| Formula | Space group | Case | Theory | Remark | Result |
|---|---|---|---|---|---|
| tetragonal Cs2KZrOCl5 | #107 | - | r2SCAN | without LO-TO splitting | ω_max(Γ) 827 cm^-1 |
| PdAl2F6 | Fm-3m | on the lattice of PdTl2F6 | DD-RSH-CAM | - | calculated energy band gap 3.32 eV |
| rhombohedral ordered Mg0.2Cd0.2Hg0.6S | #160 | - | PET-MAD-S 1.6 (machine-learned potential) | - | incompressibility 56 GPa |
| hexagonal Mg4IrPdGe2 | #187 | - | MACE-MPA-0 (machine-learned potential) | - | wavenumber of the lowest-lying optical phonon at the Brillouin zone centre (negative if imaginary) 71.79 cm^-1 |